compound & system & theory & remark & result \\
\hline
β-Si$_3$N$_4$(0001) with NH$_2$ and NH coverages of 6.0 and 6.0 nm⁻² & band of the rock of NH2 bonded to Si (the lower in wavenumber of 2 such; 2 modes per cell) at the reacting site after the step N-H* + MoF6 → N-MoF5* + HF, lateral cell size 1.5 nm² & rev-vdW-DF2 & not checked against measurements; the product may have lower forms; less sure, as it couples to atoms that were held & per-cell infrared absorption intensity for light polarized normal to the surface 0.5 km/mol \\
alpha-cristobalite SiO$_2$ (101) surface carrying 4.9 × 10¹⁴ single silanols/cm² & band of the antisymmetric Si-O stretch of O bonded to two Si (one mode per cell) at the reacting site after the step O-H* + Si(nPr)Cl3 → O-Si(nPr)Cl2* + HCl, lateral cell size 1.6 nm² & r²SCAN+rVV10 & not checked against measurements; the product may have lower forms & per-cell infrared absorption intensity for light polarized normal to the surface 310 km/mol \\
Si(100)-(2×1), with one H on each dimer atom & band of the twist of CH2 bonded to C and N (one mode per cell) at the reacting site after the step Si-H* + Hf(NEtMe)4 → Si-NEtMe* + HfH(NEtMe)3, 1.2 nm² cell & r²SCAN+rVV10 & not checked against measurements; this method's intensities are noisy on Si and Ge, and weak ones by twofold or more; the product may have lower forms & per-cell infrared absorption intensity for light polarized normal to the surface 0.1 km/mol \\
bare AlN(10-10) & band of the Al-N stretch of N bonded to Al and two C (mixed with the motion of the slab's own bonds; one mode per cell) at the reacting site after the step SiMe3(NMe2) → SiMe3* + NMe2*, 0.9 nm² cell & DFT-PBEsol & not checked against measurements; the product may have lower forms; rough, from few k-points & IR intensity per cell summed over both in-plane directions 57 km/mol \\
H-covered 4H-SiC(0001) with bilayer steps & band of the C-H stretch of CH bonded to three Si (one mode per cell) at the reacting site before the step H* + H* → H2(g) (at an atom of a step's edge and the lower terrace's nearest (C-H and Si-H); with very narrow terraces), 2.6 nm² cell & r²SCAN+rVV10 & not checked against measurements & per-cell infrared absorption intensity for light polarized normal to the surface 0.0 km/mol \\
Ge(100)-(2×1), with one H on each dimer atom & band of the skeletal bend at N bonded to two C and Hf (mixed with the skeletal bend at Hf bonded to Ge and three N; torsion of CH3 bonded to N; one mode per cell) at the reacting site after the step Ge-H* + Hf(NMe2)4 → Ge-Hf(NMe2)3* + HNMe2, 1.3 nm² cell & rev-vdW-DF2 & not checked against measurements; the product may have lower forms & per-cell infrared absorption intensity for light polarized normal to the surface 0.5 km/mol \\
hydrogen-terminated Si$_{0.5}$Ge$_{0.5}$(100) (2×1 reconstruction, one hydrogen atom at each end of every dimer) & band of the rock of CH3 bonded to N (the 2nd highest in wavenumber of 3 such; 3 modes per cell) at the reacting site after the step Si-H* + Hf(NMe2)4 → Si-Hf(NMe2)3* + HNMe2, lateral cell size 1.2 nm² & r²SCAN+rVV10 & not checked against measurements; this method's intensities are noisy on Si and Ge, and weak ones by twofold or more; one random arrangement of the alloy; the product may have lower forms & per-cell infrared absorption intensity for light polarized normal to the surface 6.3 km/mol \\
hydroxylated m-HfO$_2$($\bar{1}$11) with 2.3 terminal and 2.3 bridging OH groups per nm² & band of the O-C stretch of CH3 bonded to O (the lower in wavenumber of 2 such; 2 modes per cell) at the reacting site after the step O-H* + Hf(OMe)4 → O-Hf(OMe)3* + MeOH, lateral cell size 1.3 nm² & DFT-PBEsol & not checked against measurements; the product may have lower forms & per-cell infrared absorption intensity for light polarized normal to the surface 21 km/mol \\
diamond(100)-(2×1), with one H on each dimer atom & band of the bend of CH bonded to three C (the higher in wavenumber of 2 such; 24 modes per cell), lateral cell size 1.0 nm² & DFT-PBEsol & not checked against measurements; rough, from few k-points & IR intensity per cell summed over both in-plane directions 28 km/mol \\
hydroxylated α-Al$_2$O$_3$(0001) slab bearing 15.3 bridging OH per square nanometer of surface & band of the O-H stretch of OH bonded to two Al (the lower in wavenumber of 2 such; 2 modes per cell) at the reacting site before the step O-H* + Hf(OMe)4 → O-Hf(OMe)3* + MeOH, lateral cell size 1.4 nm² & DFT-PBEsol & not checked against measurements; rough, from few k-points & IR intensity per cell summed over both in-plane directions 53 km/mol \\